- Sn2SeS3 [Pm, #6]: r2SCAN and r2SCAN+rVV10 electronic part of the relative permittivity (εel) 7.27, ε0 − ε∞ 6.69, refraction index 2.70, optical birefringence 0.470, below-gap reflectance 0.211, electronic polarisability 23.2 Å³ per formula unit
- PbBi6Te10 [R-3m], at 300 K: r2SCAN+rVV10 upper cut-off frequency enclosing 50% of the integrated spectral thermal conductivity κ(ω) for 100 nm grains 32 cm⁻¹, upper cut-off frequency enclosing 90% of the integrated spectral thermal conductivity κ(ω) for 100 nm grains 89 cm⁻¹
- BiZn2VO6 [P-1, #2], electrons as charge carriers: r2SCAN with spin–orbit coupling S at carrier concentration 1e+18 cm⁻³ and T = 300 K -732 uV/K, S at carrier concentration 1e+19 cm⁻³ and T = 300 K -534 uV/K, S at carrier concentration 1e+20 cm⁻³ and T = 300 K -336 uV/K, S at carrier concentration 1e+21 cm⁻³ and T = 300 K -143 uV/K
- SrZrSi2O7 [P21/c], holes: HSE06 with spin–orbit coupling (remark: The holes are so heavy that they may hop rather than move in bands, which the calculation assumes) S at carrier concentration 1e+18 cm⁻³ and T = 600 K 745 uV/K, S at carrier concentration 1e+19 cm⁻³ and T = 600 K 546 uV/K, S at carrier concentration 1e+20 cm⁻³ and T = 600 K 348 uV/K, S at carrier concentration 1e+21 cm⁻³ and T = 600 K 154 uV/K
- rhombohedral YOF [R-3m], holes: PBEsol on HSE06 bands (remark: At their thermal speed the carriers would travel less than 0.5 nm between collisions, so transport in bands, which the calculation assumes, doesn't hold) 300 K charge-carrier drift mobility parallel to the a-axis 6.5 cm² V⁻¹ s⁻¹, drift mobility along the c axis at 300 K 0.04 cm² V⁻¹ s⁻¹
- NiCrF6 [R-3, #148]: r2SCAN+U u_rms of Ni along c at 298 K 0.079 Å, rms displacement of Ni perpendicular to c at 298 K 0.081 Å, u_rms of Cr along c at 298 K 0.071 Å, rms displacement of Cr perpendicular to c at 298 K 0.075 Å, u_rms of F along c at 298 K 0.107 Å, rms displacement of F perpendicular to c at 298 K 0.103 Å
- DyGaO3 [Pnma]: r2SCAN lattice vibrational free energy at 50 K 63 meV per atom, lattice vibrational free energy at 100 K 61 meV per atom, lattice vibrational free energy at 200 K 52 meV per atom, lattice vibrational free energy at 298 K 36 meV per atom, lattice vibrational free energy at 600 K -53 meV per atom, lattice vibrational free energy at 1000 K -225 meV per atom
- BaSr2AsN [P4/mmm, #123], electrons as charge carriers: r2SCAN with spin–orbit coupling (remark: The undoped crystal's own electrons and holes change the coefficient by 10 μV/K or more up to 10¹⁸ per cm³ at 300 K, up to 10¹⁹ at 600 K and up to 10²⁰ at 900 K, and the second set's often at heavier doping and lower temperature too. Those values hang on the gap, and on giving electrons and holes the same relaxation time. r2SCAN usually makes a gap too narrow. HSE06 gives these bands a gap of 0.50 eV) maximum power factor divided by relaxation time at 300 K 4.5 ×10¹⁰ W/(m K² s), maximum power factor divided by relaxation time at 600 K 13 ×10¹⁰ W/(m K² s), maximum power factor divided by relaxation time at 900 K 24 ×10¹⁰ W/(m K² s)